DFT results

We ran harmonic transition-state theory on rev-vdW-DF2 on the elementary step cyclo[C(CH3)(SiI3)CHCHCHCH]* → cyclo[C(CH3)(SiI2)CHCHCHCH]* + I* on ZrSi2(021) with Si termination (lattice setting c < a < b) (remark: this method missed its lab check on barriers) and found that its log10 of the forward rate constant in s⁻¹ (200 °C) is 10.9, its log10 of the forward rate constant in s⁻¹ (300 °C) is 11.2, its log10 of the forward rate constant in s⁻¹ (400 °C) is 11.4, its log10 of the backward rate constant in s⁻¹ (300 °C, per site at unit coverages) is -2.1 and its log10 of the reaction probability per collision from the gas (300 °C) is 0.0.

We ran harmonic transition-state theory on r²SCAN+rVV10//rev-vdW-DF2 on the AlClI–Cl bond-breaking step AlCl2I* → AlClI* + Cl* on Al-terminated D023-ZrAl3(110) (remark: the same calculation in rev-vdW-DF2 missed its lab check on barriers) and found that its log10 of the forward rate constant in s⁻¹ (200 °C) is 11.3, its log10 of the forward rate constant in s⁻¹ (300 °C) is 11.6, its log10 of the forward rate constant in s⁻¹ (400 °C) is 11.7, its log10 of the backward rate constant in s⁻¹ (300 °C, per site at unit coverages) is 10.9 and its log10 of the reaction probability per collision from the gas (300 °C) is 0.0.